First-principles data

orthorhombic La₄SiO₂ (Cmcm, No. 63); r²SCAN; shear modulus of elasticity: 41.7 GPa; E-modulus: 107 GPa
cubic Ni₃FeS₄ (P-43m, No. 215); r²SCAN; maximum atomic magnetic moment μ_max: 2.26 μ_B; magnetization: 0.01 T; absolute DOS spin polarization at EF: 69 %; FM stabilisation energy against the most favourable competing order: 16 meV per magnetic atom